Simulation summary

According to G0W0 with the Bethe-Salpeter equation (from r²SCAN), monoclinic Na$_2$LiPO$_4$ [Pc] (remark: estimated for the indirect exciton, with the direct one at 7.28 eV) has a calculated optical gap by G0W0 and the Bethe-Salpeter equation of 7.16 eV.
At the G0W0 with the Bethe-Salpeter equation (from r²SCAN) level, rhombohedral KNb(BO$_3$)$_2$ [R$\bar{3}$] shows a calculated optical gap by G0W0 and the Bethe-Salpeter equation of 3.94 eV, an energy of the lowest direct exciton by G0W0 and the Bethe-Salpeter equation of 3.94 eV and a calculated binding energy of the exciton that the optical gap counts of 1.20 eV.
According to G0W0 with the Bethe-Salpeter equation (from r²SCAN), calcite-type GaBO$_3$ has a calculated optical gap by G0W0 and the Bethe-Salpeter equation of 6.75 eV, an energy of the lowest direct exciton by G0W0 and the Bethe-Salpeter equation of 6.75 eV and a calculated binding energy of the exciton that the optical gap counts of 0.51 eV.
According to G0W0 with the Bethe-Salpeter equation (from r²SCAN), Na2SrMg(PO4)2 [P21/c] has a calculated optical gap by G0W0 and the Bethe-Salpeter equation of 7.93 eV, an energy of the lowest direct exciton by G0W0 and the Bethe-Salpeter equation of 7.93 eV and a calculated binding energy of the exciton that the optical gap counts of 0.86 eV.
According to G0W0 with the Wannier-Mott model (from r²SCAN), rhombohedral Na$_4$HgAs$_2$ [R$\bar{3}$m] (remark: estimated for the indirect exciton, with the direct one at 1.83 eV, and with the binding by the Wannier-Mott model) has a calculated optical gap by G0W0 and the Bethe-Salpeter equation of 1.63 eV.
At the G0W0 with the Bethe-Salpeter equation (from r²SCAN) level, tetragonal CsRbS [P4/nmm] shows a calculated optical gap by G0W0 and the Bethe-Salpeter equation of 3.50 eV, an energy of the lowest direct exciton by G0W0 and the Bethe-Salpeter equation of 3.50 eV and a calculated binding energy of the exciton that the optical gap counts of 0.39 eV.
At the G0W0 with the Bethe-Salpeter equation (from r²SCAN) level, pseudobrookite MgTi$_2$O$_5$ shows a calculated optical gap by G0W0 and the Bethe-Salpeter equation of 4.25 eV, an energy of the lowest direct exciton by G0W0 and the Bethe-Salpeter equation of 4.30 eV and a calculated binding energy of the exciton that the optical gap counts of 0.67 eV. As measured, MgTi2O5 (Cmcm) has a band gap of 3.4 eV (pseudobrookite).
At the G0W0 with the Wannier-Mott model (from r²SCAN) level, tetragonal LiZn$_2$InSe$_4$ [I$\bar{4}$] (remark: with the Wannier-Mott model standing in for that equation) shows a calculated optical gap by G0W0 and the Bethe-Salpeter equation of 2.64 eV.
According to G0W0 with the Bethe-Salpeter equation (from r²SCAN), scheelite-type CaWO$_4$ has a calculated optical gap by G0W0 and the Bethe-Salpeter equation of 5.08 eV, an energy of the lowest direct exciton by G0W0 and the Bethe-Salpeter equation of 5.08 eV and a calculated binding energy of the exciton that the optical gap counts of 1.49 eV.
At the G0W0 with the Bethe-Salpeter equation (from r²SCAN) level, cubic K2LiAlF6 [Fm-3m] shows a calculated optical gap by G0W0 and the Bethe-Salpeter equation of 11.45 eV, an energy of the lowest direct exciton by G0W0 and the Bethe-Salpeter equation of 11.45 eV and a calculated binding energy of the exciton that the optical gap counts of 1.58 eV.
According to G0W0 with the Bethe-Salpeter equation (from r²SCAN), monoclinic KBe$_2$AlF$_8$ [C2/m] has a calculated optical gap by G0W0 and the Bethe-Salpeter equation of 10.63 eV, an energy of the lowest direct exciton by G0W0 and the Bethe-Salpeter equation of 10.72 eV and a calculated binding energy of the exciton that the optical gap counts of 2.10 eV.
According to G0W0 with the Bethe-Salpeter equation (from r²SCAN), orthorhombic BeSiO$_3$ [Cmce] has a calculated optical gap by G0W0 and the Bethe-Salpeter equation of 8.43 eV, an energy of the lowest direct exciton by G0W0 and the Bethe-Salpeter equation of 8.43 eV and a calculated binding energy of the exciton that the optical gap counts of 0.90 eV.